{"formula": "cubic LaH2", "case": "(331) surface", "xc": "r2SCAN+rVV10", "γ_surf [J/m²]": 1.01}
{"formula": "marcasite-type FeSe2", "sg": "#58", "case": "(110) surface, spin-restricted", "xc": "r2SCAN+rVV10", "remark": "may be polar", "γ_surf [J/m²]": 1.44}
{"formula": "Ba2NiP", "sg": "Amm2", "case": "(013) surface, no spin", "xc": "r2SCAN", "γ_surf [J/m²]": 0.40}
{"formula": "Cu2ThSi2", "sg": "#139", "case": "(116) surface", "xc": "r2SCAN", "γ_surf [J/m²]": 1.53}
{"formula": "Ir5La", "sg": "#191", "case": "(20-21) surface", "xc": "r2SCAN+rVV10", "γ_surf [J/m²]": 2.21}
{"formula": "TiS", "sg": "#187", "case": "(10-11) surface", "xc": "r2SCAN", "γ_surf [J/m²]": 1.57}
{"formula": "GaCuBa4Si2", "sg": "#38", "case": "(001) surface", "xc": "r2SCAN+rVV10", "γ_surf [J/m²]": 0.38}
{"formula": "BiPd", "sg": "#63", "case": "(010) surface", "xc": "r2SCAN", "γ_surf [J/m²]": 0.47}
{"formula": "ZrCu2Si", "sg": "#225", "case": "(311) surface", "xc": "PBE", "remark": "perhaps lowered by a distortion", "γ_surf [J/m²]": 0.82}
{"formula": "CsNi5InSe2", "sg": "P4/mmm", "case": "(001) surface, no spin", "xc": "PBE", "γ_surf [J/m²]": 0.19}
{"formula": "LaNi2P2", "sg": "I4/mmm", "case": "(112) surface, no spin", "xc": "PBE", "γ_surf [J/m²]": 1.05}
{"formula": "ThSi", "sg": "#63", "case": "(001) surface", "xc": "PBE", "γ_surf [J/m²]": 1.16}
{"formula": "ThGeSi", "sg": "#119", "case": "(105) surface", "xc": "r2SCAN+rVV10", "γ_surf [J/m²]": 0.99}
{"formula": "GaHf2Sb3", "sg": "#115", "case": "(111) surface", "xc": "r2SCAN", "γ_surf [J/m²]": 1.04}
{"formula": "omeiite (OsAs2)", "case": "(101) surface", "xc": "r2SCAN+rVV10", "γ_surf [J/m²]": 1.78}
{"formula": "Ir2CsSi2", "sg": "#139", "case": "(001) surface, different surface termination", "xc": "r2SCAN", "γ_surf [J/m²]": 0.56}